At the r2SCAN+rVV10 level, orthorhombic CoB(210) on orthorhombic MoO$_{3}$(100) shows a shortest film–substrate distance of 1.82 Å and an interface dipole Δ of -1.24 eV. According to r2SCAN+rVV10, NiAl(110) in contact with MgO(001) (remark: this method failed a lab check: a work of adhesion's change between two substrates) has an interfacial work of separation of 0.68 J m⁻², a min(W$_{sep}$, 2γ_metal) of 0.68 J m⁻² and a Young's contact angle of 131 deg.